- fluorine-passivated Si(100)-2×1 surface with one fluorine atom on each dimer atom, etch step (*Si)2SiF2 + Br2(g) → (*Si)SiBrF2 + *SiBr (Br2 breaking the Si-Si back bond; once the site has reacted with 1 F2), in-plane cell area of 1.18 nm²: HSE06-D3(BJ)//r2SCAN+rVV10 (remark: its k-points omit Γ, so the gap may be too wide) calculated gap of the thin slab with its surface states (before the step) 1.91 eV, highest occupied level of the slab (before the step, relative to vacuum) -7.13 eV, lowest unoccupied level of the slab (before the step, relative to vacuum) -5.22 eV, calculated gap of the thin slab with its surface states (at the transition state) 1.66 eV, calculated gap of the thin slab with its surface states (with the products adsorbed) 2.03 eV